GaIn₂AsSb₂ in Imm2, (010) surface plane, 13.5 Å film; DFT-PBE; work function Φ: 4.5 eV
TaMoN2, (10-10) film, about 8 Å thick, with As for the outermost N; DFT-r2SCAN; work function Φ: 4.9 eV
GaSb in I-4m2, (100) surface, 16.3 Å film; DFT-r2SCAN; work function Φ: 4.3 eV; vs lab value: GaSb (F-43m): work function = 4 eV (single crystal, (100) face, p-type)
Ga₂TeSe, neutral selenium antisite on the gallium site (Se_Ga) (next to 1 Ga and 3 Te) in a sheet, 64-atom cell; PBE+D3 (remark: doubtful); work function Φ: 4.9 eV
FeCrNb₂ in P4/mmm, (110) surface plane, 6.5 Å film; DFT-PBEsol; work function Φ: 4.5 eV
Cu₂Ni in Immm, (100) surface plane, 5.0 Å film; DFT-PBEsol; work function Φ: 4.6 eV
Ga₃Pt₂, (0001)-cut slab, about 10 Å thick, with Ge for the outermost Ga; DFT-PBEsol; work function Φ: 4.5 eV
L12 Fe₃Al, (111) surface plane, 6.2 Å film; DFT-PBEsol; work function Φ: 5.0 eV
B20 NiSi, (001) surface plane, 11.2 Å film; DFT-PBEsol; work function Φ: 4.8 eV; vs lab value: NiSi (Pnma): work function = 4.84 eV
C11b WSi₂, (110) surface plane, 9.1 Å film; DFT-PBE; work function Φ: 4.3 eV; vs lab value: WSi2 (I4/mmm): work function = 4.62 eV
Sn₂AuLi in P-3m1, (10-10) surface plane, 11.3 Å film; DFT-PBEsol; work function Φ: 4.0 eV
WMoGeSi3 in P4mm, (110) surface, 6.9 Å film; DFT-PBE; work function Φ: 4.3 eV
NbMn, (010) film, about 11 Å thick ({110} on the underlying cubic axes), with V for the outermost Mn; RPBE; work function Φ: 4.5 eV
Heusler LiPd2Ge in Fm-3m, (110) surface, 6.4 Å film; WC; work function Φ: 4.1 eV
PtCoAl in I4mm, (100) surface, 5.5 Å film; DFT (LDA); work function Φ: 4.8 eV
IrLaSi₃ in I4mm, (100) surface plane, 8.6 Å film; DFT-PBE; work function Φ: 4.0 eV